Simulation summary

Crystal & Symmetry & Method & Result \\
\hline
AuI7Pb2 & P-1 & r²SCAN+rVV10 & electron effective mass along [001] 0.27 m0; electron effective mass me* (16° off the b-axis) 5.0 m0; effective electron mass at 6° to the a* axis 12 m0 \\
AgBiLaO & P4/nmm & DFT (r2SCAN) & L* value 54; CIELAB a* 8; b* coordinate in CIELAB colour space -23; CIELAB chroma C* 24 \\
Mn4NbSc & R3m & r²SCAN + SOC & MAE density -1.63 MJ/m³; magnetocrystalline energy -0.24 meV per magnetic atom; spin contribution to the magnetization 0.53 T \\
CrW4 & I4/m & DFT (r2SCAN) & unscreened free-electron (Drude) plasma energy 6.52 eV; lowest bare plasma energy over all polarisations 6.44 eV; lowest bulk plasmon energy 10.77 eV; total solar absorptance of an opaque surface 38 %; visible light transmission (VLT) through a 10 nm film 16 %; hyperbolic window width 0.00 eV \\
Ag2BaO4Si & I-42m & DFT (r2SCAN) & Vzz at the Ag nucleus 13.7 ×10²¹ V/m²; silver electric field gradient (EFG) asymmetry parameter 0.00; Vzz at the Ba nucleus -9.16 ×10²¹ V/m²; barium electric field gradient (EFG) asymmetry parameter 0.00; magnitude of the Ba quadrupole coupling constant 52.3 MHz; Ba NQR frequency ν_NQR (highest line) 26.1 MHz \\
In2SiF6 & P-3m1 & hybrid DFT (HSE06) & theoretical energy band gap 4.8 eV \\
Ba2Pd3As3 & Immm & DFT (r2SCAN) & PDOS(EF) of barium 5d orbitals per eV per atom of Ba 0.20; PDOS(EF) of palladium 4d orbitals per eV per atom of Pd 0.27; PDOS(EF) of arsenic 4s orbitals per eV per atom of As 0.026; PDOS(EF) of arsenic 4p orbitals per eV per atom of As 0.38 \\
SmCoIn5 & P4/mmm & DFT (r2SCAN) & average interband contribution to Im(ε) in the 800–2500 nm range 30 \\